First-principles data

RbNa₂CuO₂ (I4/mmm)
functional: GAM
remark: doubtful: it relaxed to a cell whose proportions differ from the given one's by over 8%
atomic volume: 18.4 A^3/atom

RaNiBr₆ (R3̄m)
functional: PET-MAD-S 1.6 (machine-learned potential)
atomic volume: 30.6 A^3/atom

Sc₂InAlN₄ (P4mm)
functional: HSE06 hybrid DFT
theoretical direct gap Eg,dir: 1.480 eV

Y₂MoAl₃ (R3̄m), with the lattice vectors of Sc₂MoAl₃
functional: rMS-RPBEl
DOS within ~0.2 eV of EF: 0.691 states/eV per atom

ZnIn2SiO6 (R3)
functional: DFT-LDA
remark: doubtful: it includes the strain energy of another functional's geometry
heat of formation: -2.14 eV per atom

CsGeSbI₆ (P312), at a pressure of 4 GPa
functional: r2SCAN meta-GGA
lowest Γ-point phonon frequency excluding acoustic modes (imaginary reported as negative): -31.99 cm-1

CaZn₂WO₆ (R3)
functional: r2SCAN meta-GGA
static dielectric constant: 19.7

Al4InNPAs3 (Cm)
functional: LC-ωPBE
atomic volume: 19.8 A^3/atom